Simulation summary

aqueous conversion of [Cu(NH2OH)(OH)(H2O)3]⁺ (square pyramidal, doublet, ligand bound by 1 amine N, protonated at O on N) to [Cu(NH2OH)(OH)(H2O)4]⁺ (octahedral, doublet, ligand bound by 1 amine N, protonated at O on N), balanced by liquid water; ligand, in any protonation state: hydroxylamine
functional: r2SCAN-D4/SMD//B3LYP-D4 with no outer waters
remark: not checked against measurements
standard-state Gibbs free energy change (25 °C): 1.9 kJ/mol

Ga3Lu [Pm-3m, no. 221]
functional: r2SCAN
a-axis lattice constant: 4.1624 angstrom
experimental value: a = 4.19 Å (Cu3Au type)

N_O defect in a-In-Ga-O (In/Ga = 1/1), on O site, pre-defect bond distances to Ga/In/In = 1.83/2.09/2.10 Å
functional: HSE06 (relaxed in HSE06)
remark: a learned potential made the glass; not checked against measurements, and a related check on crystals missed; one site in one model
charge-state transition level (0/-1) under the CBM: 0.44 eV
charge-state transition level (0/-1) referenced to the VBM: 2.11 eV

In2O3 in the amorphous state, O atom (bonded to 4 In; 3.51 Å from the defect) at interstitial H (charge -1; as H on metal; nearest metals In at 1.8 Å, In at 2.2 Å, In at 2.8 Å, In at 3.4 Å and In at 3.5 Å)
functional: r2SCAN
remark: not checked against measurements; a learned potential made the glass; usually not the lowest form at this charge; without the cell's charged background, about 0.2 eV higher per unit of positive charge; with the core hole its sign may differ
initial-state O 1s core-level shift (CLS) from the mean O binding energy in the defect-free film: -0.37 eV
initial-state oxygen 1s core-electron binding energy minus that of the same atom without the defect: -0.01 eV

a-HfO2 with a surface OH coverage of 6.7 per nm², reaction OH* + EtOH → OEt* + H2O (EtOH = ethanol), cell footprint 1.19 nm²
functional: optB88-vdW//r2SCAN+rVV10
remark: r2SCAN+rVV10 missed its lab check on barriers; one patch of a glass that a learned potential made
activation energy from the adsorbed state: 0.59 eV
transition-state energy relative to the separated reactants: -0.61 eV

reaction Mo((CH3)3CN)2Cl2(g) + 8 O2(g) → Mo(s) + 8 CO(g) + N2(g) + 2 HCl(g) + 8 H2O(g)
functional: r2SCAN+rVV10//rev-vdW-DF2
remark: this method missed its lab check, putting depositions too far uphill
ΔE_rxn (electronic): -19.41 eV
reaction free energy ΔG(T = 200 °C, p_i = 1 bar for each gas): -27.38 eV
reaction free energy ΔG(T = 300 °C, p_i = 1 bar for each gas): -28.90 eV
reaction free energy ΔG(T = 400 °C, p_i = 1 bar for each gas): -30.41 eV

4H-silicon carbide [P6_3mc, no. 186], pair made of a N interstitial defect and a N interstitial defect, 4H polytype, q = +1, S = 1/2, ~C1
functional: PBEsol on HSE06 geometries
remark: this charge is never the stable one
total spin population on the C atoms: 0.43 electrons
total spin population on the N atoms: 0.33 electrons
total spin population on the Si atoms: 0.24 electrons

the gas-phase reaction LaCp2(SiH3) → LaCp2 + SiH3
functional: ωB97M(2)//PBE0-D3(BJ)
remark: not checked against measurements
enthalpy of bond dissociation at 298 K: 252.7 kJ/mol

gaseous N,N-dimethylpropylamine (NMe2Pr), N atom (bonded to 3 C), isolated-molecule calculation
functional: RPBE ΔSCF on r2SCAN+rVV10 geometries
N 1s BE (vs. E_vac, one-point calibration to experiment): 404.49 eV
N 1s core-level shift with respect to N bound to 3 H atoms in gaseous NH3: -1.03 eV

amorphous SiO2 surface at a coverage of 4.1 OH per nm², C atom (in C2H5Ga; bonded to 2 H, C and Ga) of the adsorbed product of the step O-H* + O-GaEt2* → (O)2GaEt* + C2H6 (earlier: GaEt3 binds at O-H and loses Et as C2H6), adsorbed at an areal density of 0.69/nm²
functional: PBEsol ΔSCF on r2SCAN+rVV10 geometries
remark: its lab check passed, but had no case like this; one small patch, and a learned potential made the glass; the surface is metastable, as it has a lower form; the product may have lower forms
carbon 1s ionisation energy referred to the adsorbate-free surface's vacuum level after calibration against a single measured line: 290.59 eV

corundum-type gallium oxide, O-site B
functional: r2SCAN with HSE06 band edges
remark: an unsure finite-size correction; the host's gap may be too narrow; the carriers probably lie mostly on the host's atoms
charge-state transition level (+5/+3) referenced to the VBM: 1.87 eV
charge-state transition level (+5/+3) under the CBM: 2.77 eV

the gas-phase reaction Ti(OEt)4 → Ti(OH)(OEt)3 + C2H4
functional: ωB97M(2)//PBE0-D3(BJ)
remark: not checked against measurements
reaction enthalpy ΔH_r at T = 298 K: 64.5 kJ/mol

Ba-alloyed SrTiO3 perovskite with 4 Ba on the Sr sublattice per 8 formula units, one quasi-random cell, (001) film at +1% biaxial strain, space group Ama2, pseudocubic axes a ≤ b
functional: r2SCAN+rVV10
remark: not checked against measurements; for one orientation of the dopants; omits the quantum motion that keeps real SrTiO3 non-polar; includes local shifts around the defects
site-averaged Ti polar displacement δ_a: 0.112 angstrom
mean Ti polar displacement along the b axis: 0.112 angstrom
c component of the average Ti polar displacement: 0.000 angstrom

amorphous indium zinc oxide with an atomic In:Zn ratio of 1:2, In atom (bonded to 5 O; 3.78 Å from the defect) at interstitial H (charge -1; as H on metal; nearest metals Zn at 1.7 Å, Zn at 1.8 Å, In at 2.1 Å, Zn at 3.1 Å and Zn at 3.7 Å)
functional: LAK on r2SCAN geometries
remark: such values missed their lab check, which had only other elements; a learned potential made the glass; usually not the lowest form at this charge
C_Q(¹¹⁵In): -106 MHz

wurtzite AlN doped with 4.17% B on the cation sites, zero stress, one Al46B2N48 SQS supercell, coherent switching path through the planar layered-hexagonal structure
functional: r2SCAN
remark: not checked against measurements
barrier height for polarization switching: 264.4 meV per formula unit
relative energy of the reversed state (initial state = 0, dopants not redistributed): 0.0 meV per formula unit

polar o-phase (Pca21) ZrO2 (001) film with 12 layers of metal ions and vacuum on both sides, polar axis [001], coverage of 2 H2O per 27 Å² on each face, with 1 H⁺ per 27 Å² shifted from the positive face to the negative face
functional: r2SCAN+rVV10
remark: not checked against measurements
cation layer 1–2 spacing change vs. bulk (layer 1 at the positive polar face): -0.2 %
cation layer 2–3 spacing change vs. bulk (layer 1 at the positive polar face): -0.5 %
cation layer 3–4 spacing change vs. bulk (layer 1 at the positive polar face): -0.1 %
cation layer 4–5 spacing change vs. bulk (layer 1 at the positive polar face): -0.2 %
cation layer 5–6 spacing change vs. bulk (layer 1 at the positive polar face): -0.1 %
cation layer 6–7 spacing change vs. bulk (layer 1 at the positive polar face): -0.1 %